{"formula": "cubic Fe-Ru compound FeRu", "sg": "Pm3̄m", "xc": "PBEsol", "density of states within about 0.4 eV of the Fermi level [states/eV per atom]": 0.949, "largest spin moment on one atom [μB]": 2.445}
{"formula": "orthorhombic copper manganese tin selenide Cu₂MnSnSe₄", "sg": "Amm2", "xc": "PBEsol", "density of states within about 0.4 eV of the Fermi level [states/eV per atom]": 0.306, "spin polarisation near the Fermi level [%]": 27.90, "largest spin moment on one atom [μB]": 4.480, "energy relative to the I-42m order [meV/atom]": 22.08}
{"formula": "Ruddlesden-Popper La₂CoO₄", "sg": "I4/mmm", "case": "spin-restricted", "xc": "PBEsol", "remark": "doubtful: the average over energy may be far from the value at the Fermi level itself, and can even change the other way", "density of states within about 0.4 eV of the Fermi level [states/eV per atom]": 0.355}
{"formula": "trigonal Nb-W-Al compound NbWAl₁₀", "sg": "P312", "case": "ε_biax = +1.5% in the (0001) plane, all other strains zero", "xc": "PBE", "remark": "doubtful", "density of states within about 0.4 eV of the Fermi level [states/eV per atom]": 0.319}
{"formula": "monoclinic tungsten titanium tin sulfide WTi₂SnS₈", "sg": "C2/m", "case": "under uniaxial strain of -1% in the [001] direction", "xc": "PBE", "density of states within about 0.4 eV of the Fermi level [states/eV per atom]": 0.384, "energy relative to the unstrained cell [meV/atom]": 0.570, "uniaxial stress, positive in tension [GPa]": -0.686}
{"formula": "HfNi6Ge3Si3", "sg": "P-6m2", "xc": "SCAN", "density of states within about 0.4 eV of the Fermi level [states/eV per atom]": 0.522}
{"formula": "orthorhombic hafnium titanium silicide HfTi₅Si₆", "sg": "Pmmm", "case": "at p = 10 GPa", "xc": "PBEsol", "density of states within about 0.4 eV of the Fermi level [states/eV per atom]": 0.533}
{"formula": "orthorhombic hafnium niobium nitride HfNb₇N₈", "sg": "Pmmm", "xc": "vdW-DF-C09", "density of states within about 0.4 eV of the Fermi level [states/eV per atom]": 0.460}